Simulation summary

When GaN (wurtzite), Zn content 16.7% and Zr content 16.7% of cation sites (film orientation (0001), 0% biaxial strain, single quasi-random Ga32Zn8Zr8N48 supercell, mono-domain) is calculated with r2SCAN (remark: the same calculation in r2SCAN+rVV10 missed its lab check), the piezoelectric constant d33,f of a clamped film (along its normal) is 6.24 pm/V.
When polar orthorhombic (Pca21) Hf0.5Zr0.5O2 with Mg on 6.25% of the cation sites and compensating vacancies on 3.12% of the O sites ((001) film at -2% biaxial strain, one quasi-random Hf15Zr15Mg2O62 cell, single domain, axis 1 the long one and 3 along the polarization as counted from fluorite) is calculated with r2SCAN+rVV10 (remark: not checked against measurements), the piezoelectric constant d33,f of a clamped film (along its normal) is 0.38 pm/V.
We ran r2SCAN on Ca-doped polar orthorhombic Hf0.5Zr0.5O2 (Pca2₁) with Ca on 3.12% of cation sites and charge-compensating vacancies on 1.56% of O sites ((111)-oriented film, ε = -2% (biaxial), one Zr16Hf15CaO63 special quasirandom structure, monodomain, x1 along the long cell axis, x3 along P referenced to fluorite) (remark: not checked against measurements) and found that its piezoelectric constant d33,f of a clamped film (along its normal) is -4.07 pm/V.
When the polar Pca2₁ phase of Hf0.5Zr0.5O2 with 6.25 cat.% Ce ((111)-oriented film, ε = -3% (biaxial), one Hf15Zr15Ce2O64 special quasirandom structure, monodomain, x1 along the long cell axis, x3 along P referenced to fluorite) is calculated with LDA (remark: not checked against measurements), the piezoelectric constant d33,f of a clamped film (along its normal) is -4.53 pm/V.
We ran r2SCAN+rVV10 on wurtzite Al0.75Sc0.25N alloyed with Ga at 8.33% of the cation sites (film orientation (0001), +3% biaxial strain, single quasi-random Al32Sc12Ga4N48 supercell, mono-domain) (remark: this method missed its lab check) and found that its piezoelectric constant d33,f of a clamped film (along its normal) is 16.51 pm/V.
We ran r2SCAN on Gd-doped polar orthorhombic Hf0.5Zr0.5O2 (Pca2₁) with Gd on 12.5% of cation sites and charge-compensating vacancies on 3.12% of O sites ((001)-oriented film, ε = -2% (biaxial), one Hf14Zr14Gd4O62 special quasirandom structure, monodomain, x1 along the long cell axis, x3 along P referenced to fluorite) (remark: not checked against measurements) and found that its piezoelectric constant d33,f of a clamped film (along its normal) is -0.58 pm/V.
When wurtzite GaN alloyed with B at 16.7% of the cation sites (film orientation (0001), 0% biaxial strain, single quasi-random Ga40B8N48 supercell, mono-domain) is calculated with r2SCAN (remark: the same calculation in r2SCAN+rVV10 missed its lab check; functionals disagree widely), the piezoelectric constant d33,f of a clamped film (along its normal) is 0.07 pm/V.
When wurtzite GaN with La on 33.3% of the cation sites ((0001) film at -3% biaxial strain, one quasi-random Ga32La16N48 cell, single domain) is calculated with PBEsol (remark: the same calculation in r2SCAN+rVV10 missed its lab check; functionals disagree widely), the piezoelectric constant d33,f of a clamped film (along its normal) is -0.60 pm/V.